DFT results

r²SCAN run on tetragonal Zr-Pt-In compound Zr12PtIn3 (P4/mmm) finished: abs. cross section per particle volume (small sphere in water, 400–700 nm) = 17 μm²/μm³, abs. cross section per particle volume (small sphere in water, 700–1350 nm) = 4.1 μm²/μm³
r²SCAN run on orthorhombic Ca-Yb-Zn compound CaYbZn4 (Imm2) finished: abs. cross section per particle volume (small sphere in water, 400–700 nm) = 21 μm²/μm³, abs. cross section per particle volume (small sphere in water, 700–1350 nm) = 4.5 μm²/μm³
r²SCAN run on tetragonal Sr-Pd-In-Sn compound Sr2Pd4In3Sn (P-4m2) finished: abs. cross section per particle volume (small sphere in water, 400–700 nm) = 37 μm²/μm³, abs. cross section per particle volume (small sphere in water, 700–1350 nm) = 3.8 μm²/μm³
r²SCAN run on tetragonal Hf-Ni-Zn compound HfNiZn5 (P4/mmm) finished: abs. cross section per particle volume (small sphere in water, 400–700 nm) = 18 μm²/μm³, abs. cross section per particle volume (small sphere in water, 700–1350 nm) = 6.5 μm²/μm³
r²SCAN run on orthorhombic zirconium nickel silicide Zr2NiSi3 (Fmmm) finished: abs. cross section per particle volume (small sphere in water, 400–700 nm) = 11 μm²/μm³, abs. cross section per particle volume (small sphere in water, 700–1350 nm) = 5.0 μm²/μm³
r²SCAN run on ScAgIn2 (P4/mmm) finished: abs. cross section per particle volume (small sphere in water, 400–700 nm) = 16 μm²/μm³, abs. cross section per particle volume (small sphere in water, 700–1350 nm) = 6.4 μm²/μm³
r²SCAN+rVV10 run on Y4GaTeSe2 (P2/m) finished: abs. cross section per particle volume (small sphere in water, 400–700 nm) = 22 μm²/μm³, abs. cross section per particle volume (small sphere in water, 700–1350 nm) = 10 μm²/μm³
r²SCAN run on orthorhombic Ca-Ag-Al compound Ca2Ag5Al4 (Fmmm) finished: abs. cross section per particle volume (small sphere in water, 400–700 nm) = 25 μm²/μm³, abs. cross section per particle volume (small sphere in water, 700–1350 nm) = 4.5 μm²/μm³
r²SCAN run on tetragonal lanthanum nickel phosphide LaNiP (I41md) finished: abs. cross section per particle volume (small sphere in water, 400–700 nm) = 17 μm²/μm³, abs. cross section per particle volume (small sphere in water, 700–1350 nm) = 5.0 μm²/μm³
r²SCAN run on NiPd5Al6 (Immm) finished: abs. cross section per particle volume (small sphere in water, 400–700 nm) = 30 μm²/μm³, abs. cross section per particle volume (small sphere in water, 700–1350 nm) = 2.1 μm²/μm³
r²SCAN run on MnCoGe (P-62m) finished: abs. cross section per particle volume (small sphere in water, 400–700 nm) = 11 μm²/μm³, abs. cross section per particle volume (small sphere in water, 700–1350 nm) = 5.0 μm²/μm³
r²SCAN run on tetragonal Ni-Pd compound Ni5Pd3 (P4/mmm) finished: abs. cross section per particle volume (small sphere in water, 400–700 nm) = 15 μm²/μm³, abs. cross section per particle volume (small sphere in water, 700–1350 nm) = 2.9 μm²/μm³